Simulation summary

A neutral N vacancy (site 2 of 2) in C2 N3 Ti8 [C2/m] (26-atom cell, from the pure elements) was studied in HSE06 (remark: doubtful: it includes the strain energy of another functional's geometry), where its formation energy equals 4.71 eV.